DFT results

According to r2SCAN+rVV10, SiCl4 adsorbed on a-Si3N4 with an areal density of 4.3 per nm² for NH2 and 4.3 per nm² for NH (A = 1.16 nm² per cell) (remark: includes a surface proton's move; one patch of a glass that a learned potential made; the slab has a lower form) has a shortest distance from the molecule's Si to the surface's N of 1.69 Å, a shortest distance from the molecule's Cl to the surface's H of 2.23 Å, an elongation of the molecule's most stretched Si-Cl bond on adsorption of 17 % and a net Bader charge of the adsorbed molecule of -0.09 e.